First-principles data

At the r²SCAN level, tetragonal As1 La1 Mo1 O1 in P4/nmm, No. 129 shows a V/N of 18.8 Å^3/atom.